Computed values

formula	system	theory	remark	0 K thermochemical threshold energy [eV]
gas-phase dissociative ionization e⁻ + AlMe2(iPr) → AlMe(iPr) + CH3⁺ + 2 e⁻	-	r²SCAN-D4//ωB97X-D3(BJ)	not checked against measurements	13.39
gas-phase dissociative electron attachment e⁻ + ZrCl3(acac) → ZrCl2(acac) + Cl⁻	acac: acetylacetonato	PBE0-D3(BJ)//ωB97X-D3(BJ)	not checked against measurements	0.58
electron-impact cracking of MgCl(NH<sub>2</sub>) gas to Mg(NH<sub>2</sub>)⁺ + Cl + 2e⁻	-	CCSD(T)//ωB97X-D3(BJ)	not checked against measurements	11.94
Al(SiH<sub>3</sub>)<sub>2</sub>⁻ + SiH<sub>3</sub> channel of dissociative attachment to Al(SiH<sub>3</sub>)<sub>3</sub> in the gas phase	-	r²SCAN-D4//ωB97X-D3(BJ)	not checked against measurements	0.94
gas-phase ion-pair formation e⁻ + Ni(CO)3(NMe3) → Ni(CO)2(NMe3)⁻ + CO⁺ + e⁻	-	ωB97M-V//ωB97X-D3(BJ)	not checked against measurements; the double hybrid and the other functionals disagree	15.37
electron-impact cracking of NiOF gas to NiO⁺ + F + 2e⁻	-	B2GP-PLYP-D3(BJ)//ωB97X-D3(BJ)	not checked against measurements	13.96
I-loss channel forming HfCl<sub>2</sub>⁻ in DEA to gaseous HfCl<sub>2</sub>I	-	CCSD(T)//ωB97X-D3(BJ)	not checked against measurements; includes a large, rough spin-orbit shift	2.21
the gas-phase dissociative ionization e⁻ + SeO2(OH)2 → SeO2(OH)⁺ + OH + 2 e⁻	-	B2GP-PLYP-D3(BJ)//ωB97X-D3(BJ)	not checked against measurements	12.99
appearance of F⁺ from gaseous TaF(NH<sub>2</sub>) under electron impact (co-products: Ta(NH<sub>2</sub>) + 2 e⁻)	-	ωB97M-V//ωB97X-D3(BJ)	not checked against measurements; a ground state's spin is unsure	23.98
O-loss channel forming PI<sub>2</sub>⁻ in DEA to gaseous POI<sub>2</sub>	-	CCSD(T)//ωB97X-D3(BJ)	not checked against measurements	2.71
appearance of Cl⁺ from gaseous SnCl(OH)<sub>3</sub> under electron impact (co-products: Sn(OH)<sub>3</sub> + 2 e⁻)	-	B2GP-PLYP-D3(BJ)//ωB97X-D3(BJ)	not checked against measurements	16.57
gas-phase ion-pair dissociation e⁻ + TeBr<sub>3</sub> → TeBr<sub>2</sub>⁺ + Br⁻ + e⁻	-	r²SCAN-D4//ωB97X-D3(BJ)	not checked against measurements	6.51
electron-impact cracking of NbF<sub>5</sub>(AsH<sub>3</sub>) gas to NbF<sub>5</sub>⁺ + AsH<sub>3</sub> + 2e⁻	-	ωB97M-V//ωB97X-D3(BJ)	not checked against measurements	13.58
the gas-phase dissociative electron attachment e⁻ + AlMe2(SiCl3) → AlMe(SiCl3)⁻ + CH3	-	CCSD(T)//ωB97X-D3(BJ)	not checked against measurements	1.28
the gas-phase dissociative ionization e⁻ + YHEt2 → YHEt + C2H5⁺ + 2 e⁻	-	PBE0-D3(BJ)//ωB97X-D3(BJ)	not checked against measurements	10.88
gas-phase dissociative ionization e⁻ + AsCl2(OEt) → AsCl(OEt)⁺ + Cl + 2 e⁻	-	ωB97M-V//ωB97X-D3(BJ)	not checked against measurements	11.00